Computed values

According to r²SCAN, Sc2MgZrC (P4/mmm, tetragonal) has an abs. cross section per particle volume (small sphere in water, 400–700 nm) of 16 μm²/μm³ and an abs. cross section per particle volume (small sphere in water, 700–1350 nm) of 5.7 μm²/μm³.